## AuCu₇ [Fm3̄m, No. 225], neutral copper-on-gold antisite (CuAu), calculated in a cell of 32 atoms
r²SCAN+SOC results
D(E) averaged from about 0.4 eV below to about 0.4 eV above EF: 0.307 states/eV per atom

## RuCu5 [C2/m], neutral C interstitial, 30-atom cell
r²SCAN+D3(BJ) results
D(E) averaged from about 0.4 eV below to about 0.4 eV above EF: 0.434 states/eV per atom